First-principles data

crystal	symmetry	functional	theoretical band gap with spin-orbit coupling [eV]
VRh4Pt4	I4/mmm	r2SCAN	0.00
rhombohedral Na<sub>4</sub>Np<sub>3</sub>ZrS<sub>8</sub>	#166	r2SCAN	0.00
tetragonal ThCuAsO	#129	HSE06	0.00
orthorhombic Tl<sub>3</sub>CoBr<sub>6</sub>	#36	r²SCAN+U+rVV10	0.00
La6In5Sn	Immm	r2SCAN	0.00
Ba2InTeSe5	Cmc21	HSE06	0.00
orthorhombic SrPtAu	#74	r2SCAN	0.00
K3ScU2S6	C2/m	r²SCAN+rVV10	0.00
monoclinic Y<sub>4</sub>Pt<sub>2</sub>Ga<sub>5</sub>	#10	r2SCAN	0.00
rhombohedral Sn<sub>2</sub>BiAs	#166	HSE06	0.00
BaSrPt8B2	P6/mmm	r2SCAN	0.00
orthorhombic Mg<sub>4</sub>Sn	#74	r2SCAN	0.00
Ti10VSb5	I422	r2SCAN	0.00
tetragonal Sc<sub>2</sub>AuSn	#139	r2SCAN	0.00
cubic ScHfCu<sub>4</sub>	#216	r2SCAN	0.00
orthorhombic WIr<sub>2</sub>	#63	r2SCAN	0.00